compound & space group & method & formation energy [eV/atom] \\
\hline
BaPbF6 & R-3m & PBE0 & -2.81 \\
In5 Na1 S3 Se5 & R3m, #160 & r2SCAN+rVV10 & -0.77 \\
Co2 Ni1 O6 Sr1 & P$\bar{1}$, #2 & r2SCAN+U & -1.42 \\
ReRu2B3 & I41md & r²SCAN & -0.30 \\
Ag1 Cu1 F6 K2 & Fm$\bar{3}$m, #225 & r²SCAN & -2.24 \\
CeU2O6 & I4/mmm & r2SCAN+U & -3.73 \\
Cr4 La3 O12 & Pmmm, #47 & PBE & -2.55 \\
Rh9Sb10 & C2/m & PBE & -0.43 \\